- CuAl2-type NiTa2 (I4/mcm), (100) face, 9.2 Å thick layer: PBEsol surface energy σ 3.06 J/m2
- Mg5Ga2 (pentamagnesium digallide) (C2/c), (001) face, 6.8 Å thick layer: HSE06 (remark: doubtful: it includes the strain energy of another functional's geometry) surface energy σ 0.77 J/m2
- Ga3Ta5 (I4/mcm), (101) face, 11.3 Å thick layer: HSE06 (remark: doubtful: it includes the strain energy of another functional's geometry) surface energy σ 2.44 J/m2
- GeSiC (I41md), (110) surface, 7.1 Å film: r2SCAN surface energy σ 1.34 J/m2
- C3Nb4V2 (P31m), (10-10) face, 9.1 Å thick layer: HSE06 (remark: doubtful: it includes the strain energy of another functional's geometry) surface energy σ 3.26 J/m2
- Ag2AuPt (R-3m), (11-20) face, 8.4 Å thick layer: EAM (force field) surface energy σ 1.42 J/m2
- GaInTe3 (P21/c), (001) face, 5.5 Å thick layer: MACE-MPA-0 (machine-learned potential) surface energy σ 0.14 J/m2
- HgZn4S3Te2 (Cm), (010) surface, 8.1 Å film: PET-OMat-S (machine-learned potential) surface energy σ 0.20 J/m2
- MoNi2Si2 (P4/mbm), (100) face, 6.7 Å thick layer: HSE06 (remark: doubtful: it includes the strain energy of another functional's geometry) surface energy σ 2.54 J/m2
- Mg3Rh2RuSn3 (P-62m), (10-10) face, 13.0 Å thick layer: PET-OMat-S (machine-learned potential) surface energy σ 1.15 J/m2
- Ta (tantalum) (Im-3m), (001) face, 4.9 Å thick layer: r2SCAN surface energy σ 2.68 J/m2 [measured: Ta (bcc, Im-3m): mean surface energy = 2.9 J/m² (best value, extrapolated to 0 K)]
- Au2GaLaSn (P4/nmm), (100) face, 4.5 Å thick layer: PBEsol surface energy σ 1.01 J/m2